film of Ti$_{4}$O$_{5}$ (001) (I4/m) on BaZrO$_{3}$ (100) (Pm$\bar{3}$m) by r2SCAN+rVV10 => closest atomic contact across the interface 2.03 angstrom, interface dipole potential -0.414 eV
film of TiN (100) (Fm$\bar{3}$m) on CdF$_{2}$ (110) (Fm$\bar{3}$m), fit 2 by r2SCAN+rVV10 => closest atomic contact across the interface 2.00 angstrom, interface dipole potential -0.920 eV
film of Ca (111) (Fm$\bar{3}$m) on HfSiO$_{4}$ (100) (I4$_{1}$/amd) by r2SCAN+rVV10 => closest atomic contact across the interface 2.34 angstrom, interface dipole potential -0.405 eV
film of Sb$_{2}$Te (0001) (P$\bar{3}$m1) on BaAl$_{2}$O$_{4}$ (0001) (P6$_{3}$22) by r2SCAN+rVV10 => closest atomic contact across the interface 2.82 angstrom, interface dipole potential -0.0122 eV
film of AuSn (10$\bar{1}$1) (P6$_{3}$/mmc) on BaSe (100) (Fm$\bar{3}$m) by r2SCAN+rVV10 => closest atomic contact across the interface 2.62 angstrom, interface dipole potential 1.56 eV
film of Au (111) (Fm$\bar{3}$m) on Ag$_{3}$PS$_{4}$ (010) (Pmn2$_{1}$) by r2SCAN+rVV10 => closest atomic contact across the interface 2.57 angstrom, interface dipole potential 0.0120 eV
film of Ag (100) (Fm$\bar{3}$m) on Bi$_{2}$In$_{4}$S$_{9}$ (100) (P2$_{1}$/m) by r2SCAN+rVV10 => closest atomic contact across the interface 2.65 angstrom, interface dipole potential -0.573 eV
P63mc MoN(10-10) on Fd-3m ZnGa2O4(100) by r2SCAN+rVV10 => closest atomic contact across the interface 1.98 angstrom, interface dipole potential -0.854 eV
film of NbSe$_{2}$ (0001) (P6$_{3}$/mmc) on GeO$_{2}$ (100) (P4$_{2}$/mnm) by r2SCAN+rVV10 => closest atomic contact across the interface 3.16 angstrom, interface dipole potential -0.219 eV
film of Ti$_{3}$B$_{4}$ (001) (Immm) on RbLaO$_{2}$ (0001) (R$\bar{3}$m) by r2SCAN+rVV10 => closest atomic contact across the interface 4.21 angstrom, interface dipole potential 2.11 eV
film of Zr (10$\bar{1}$1) (P6$_{3}$/mmc) on FeSe$_{2}$ (001) (Pnnm) by r2SCAN+rVV10 => closest atomic contact across the interface 2.42 angstrom, interface dipole potential -0.818 eV
film of IrGe (001) (Pnma) on GaP (100) (F$\bar{4}$3m) by r2SCAN+rVV10 => closest atomic contact across the interface 2.25 angstrom
film of YF$_{3}$ (101) (Pnma) on Si (111) (Fd$\bar{3}$m) by r2SCAN+rVV10 => closest atomic contact across the interface 1.75 angstrom
film of LaP (100) (Fm$\bar{3}$m) on Si (100) (Fd$\bar{3}$m) by r2SCAN+rVV10 => closest atomic contact across the interface 2.29 angstrom, interface dipole potential -1.30 eV
film of C (111) (Fd$\bar{3}$m) on CaI$_{2}$ (0001) (P$\bar{3}$m1) by r2SCAN+rVV10 => closest atomic contact across the interface 3.18 angstrom
film of W (100) (Im$\bar{3}$m) on Si$_{2}$CN$_{4}$ (100) (Aea2) by r2SCAN+rVV10 => closest atomic contact across the interface 2.09 angstrom, interface dipole potential -0.320 eV
film of ScPd$_{3}$ (110) (Pm$\bar{3}$m) on ZnSe (110) (F$\bar{4}$3m) by r2SCAN+rVV10 => closest atomic contact across the interface 2.60 angstrom, interface dipole potential -0.896 eV
film of HoHg (110) (Pm$\bar{3}$m) on GaF$_{3}$ (01$\bar{1}$2) (R$\bar{3}$c) by r2SCAN+rVV10 => closest atomic contact across the interface 2.07 angstrom, interface dipole potential -3.55 eV
film of Ta (100) (Im$\bar{3}$m) on SrCO$_{3}$ (101) (Pnma) by r2SCAN+rVV10 => closest atomic contact across the interface 2.19 angstrom, interface dipole potential 2.18 eV
film of WO$_{3}$ (001) (P4/nmm) on Si$_{3}$Ge (110) (P$\bar{4}$m2) [diamond structure (100)] by r2SCAN+rVV10 => closest atomic contact across the interface 1.67 angstrom, interface dipole potential 0.731 eV
film of GeS$_{2}$ (001) (P2$_{1}$/c) on C (111) (Fd$\bar{3}$m) by r2SCAN+rVV10 => closest atomic contact across the interface 1.81 angstrom
film of WB$_{2}$ (0001) (P6$_{3}$/mmc) on MgCN$_{2}$ (01$\bar{1}$2) (R$\bar{3}$m) by r2SCAN+rVV10 => closest atomic contact across the interface 2.00 angstrom, interface dipole potential 1.64 eV
film of SiO$_{2}$ (10$\bar{1}$1) (P3$_{2}$21) on TiO$_{2}$ (100) (P4$_{2}$/mnm), fit 2 by r2SCAN+rVV10 => closest atomic contact across the interface 1.60 angstrom
film of ScPt$_{3}$ (100) (Pm$\bar{3}$m) on C (100) (Fd$\bar{3}$m) by r2SCAN+rVV10 => closest atomic contact across the interface 2.10 angstrom